{"compound": "first transition state in the aqueous cleavage of the Sn-O bond of Sn(CH3)2(OH)-OSn(OH)2CH3 (a cluster model of a tin-oxo resist) by HCl", "system": "3 further explicit waters, etchant at 1 mol/L, its parts already together, a path on which the metal first binds the new group; at this point: Sn-Cl forms", "method": "ωB97M-V/SMD//B3LYP-D4", "remark": "the vibrations don't confirm a saddle", "WBI(Sn–O_leaving)": 0.47, "IAO-derived charge of the tin center [e]": 1.74, "IAO charge on the leaving O [e]": -0.86, "Sn-Cl WBO (bond being formed)": 0.07}
{"compound": "third transition state in the aqueous cleavage of the Sn-O bond of Sn(OH)3-OSi(OH)3 (a cluster model of a silicate of Sn) by HF2⁻", "system": "3 further explicit waters, etchant at 1 mol/L, a path on which the metal first binds the new group; at this point: Sn-O breaks", "method": "ωB97M-V/SMD//B3LYP-D4", "WBI(Sn–O_leaving)": 0.06, "IAO-derived charge of the tin center [e]": 2.02, "IAO charge on the leaving O [e]": -0.91}
{"compound": "the second transition state in the aqueous cleavage of the Sn-O bond of Sn(CH3)(OH)2-OSn(OH)2CH3 (a cluster model of a tin-oxo resist) by H2O2 (keeping its O-O bond)", "system": "3 further explicit waters, etchant at 1 mol/L, a path on which the metal first binds the new group; at this point: H transfer", "method": "ωB97M-V/SMD//B3LYP-D4", "WBI(Sn–O_leaving)": 0.52, "IAO-derived charge of the tin center [e]": 1.84, "IAO charge on the leaving O [e]": -0.85}